{"compound": "a-Ga-Zn-O (cation ratio Ga:Zn = 1:2)", "system": "Zn atom (bonded to 4 O; 3.60 Å from the defect) at interstitial H (charge +1; as a hydroxyl; nearest metals Ga at 2.2 Å, Ga at 2.4 Å, Zn at 2.5 Å, Zn at 2.7 Å and Zn at 2.9 Å)", "method": "r2SCAN", "remark": "not checked against measurements; a learned potential made the glass; without the cell's charged background, about 0.2 eV higher per unit of positive charge; with the core hole its sign may differ", "Zn 1s BE shift (initial state only) vs. mean Zn BE of the defect-free film [eV]": 0.21, "initial-state Zn 1s core-level binding energy shift relative to the same atom in the defect-free structure [eV]": 0.15}
{"compound": "hydroxylated m-HfO₂(1̄11) with 2.3 terminal and 2.3 bridging OH groups per nm²", "system": "band of the bend of OH bonded to two Hf (the lower in wavenumber of 2 such; one mode per cell) at the reacting site before the step O-H* + Ru(EtCp)(dmpd) → O-Ru(EtCp)* + Hdmpd (dmpd = 2,4-dimethylpentadienyl), in-plane cell area of 1.3 nm²", "method": "r2SCAN+rVV10", "remark": "such values missed their lab check in r2SCAN+rVV10", "harmonic vibrational frequency [cm⁻¹]": 944, "harmonic wavenumber ν̃ of the deuterated analogue (D instead of H) [cm⁻¹]": 691}
{"compound": "periclase (MgO)", "system": "N substituting for O complexed with Ga substituting for Mg, charge +1, spin 1/2, about C2v symmetry, nucleus: Ga with 1 N at 1.99 Å and 5 O at 2.02 to 2.06 Å, part of the defect, 1.99 Å from the atom with the most spin", "method": "DD-PBE0 on HSE06 geometries", "⁶⁹Ga quadrupolar coupling constant CQ [MHz]": -23.6, "net unpaired spin inside the atomic Voronoi polyhedron [electrons]": -0.006}
{"compound": "alpha-quartz SiO₂", "system": "K interstitial defect complexed with C substituting for O, spin-polarized, total moment 1 μB at charge state 0 and 0 μB at charge state -1", "method": "HSE06", "(1-/0) thermodynamic transition level above the valence band edge [eV]": 4.19, "(1-/0) thermodynamic transition level below the conduction band edge [eV]": 3.63}
{"compound": "boundary diffusion of Ti in fcc Al along the Σ11 (332)[11̄0] symmetric tilt boundary", "method": "r2SCAN", "remark": "this method missed its lab check", "E_seg relative to the most stable bulk Al site (negative = bound) [eV]": -0.10}
{"compound": "Si2N2O", "space_group": "Cmc21", "system": "Sc on Si's site, charge 0, spin 1/2, about C1 symmetry, nucleus: N with 2 Si at 1.75 Å and 1 Sc at 2.19 Å, with the most spin", "method": "PBEsol on HSE06 geometries", "¹⁴N isotropic hyperfine coupling constant [MHz]": 12.1, "¹⁴N anisotropic hyperfine constant b (A∥ = a + 2b) [MHz]": 24.2, "¹⁴N NQCC [MHz]": 2.76, "net unpaired spin inside the atomic Voronoi polyhedron [electrons]": 0.531}
{"compound": "bare Cu₂O(111) surface", "system": "surface O atom (bonded to H and 3 Cu; 0.3 Å below the adsorbate-free surface's top heavy atom) beside reacted hexafluoroacetylacetone (enol) (split into C5HF6O2 (on Cu) and H (on O)), coverage 0.81 × 10¹⁴ cm⁻²", "method": "PBEsol ΔSCF on r2SCAN+rVV10 geometries", "remark": "its lab check passed, but had no case like this; another termination may be more stable; the surface is metastable, as it has a lower form; includes a rearrangement of the slab; other products may be lower", "binding energy Eb of the oxygen 1s level with respect to the vacuum level of the surface without adsorbates (calibrated to one measured line) [eV]": 537.93, "oxygen 1s core-electron binding energy shift (ΔCEBE) from the same level in the substrate [eV]": 1.92}
{"compound": "YAl₃N₄", "space_group": "#8", "system": "Pt substituting for Y, ordered alloy", "method": "DD-RSH-CAM", "remark": "a charge may not be stable; the carriers may be the host's own", "max. stable charge state q [e]": 3}